DFT results

## SiO2 (amorphous, dried, strained and exposed Si, free OH: 1.4/nm²), O atom (in C8H11O2Si; bonded to C and Si; one of 2 alike) of reacted SiPh(OMe)3 (split into C8H11O2Si (on O) and CH3O (on Si)), 0.69 nm⁻² coverage
PBEsol ΔSCF on r2SCAN+rVV10 geometries results
remark: not checked against measurements; one small patch, and a learned potential made the glass; the surface is metastable, as it has a lower form; other products may be lower
core-level O 1s binding-energy shift (relative to O bonded to C and Si in gaseous SiPh(OMe)3): -0.85 eV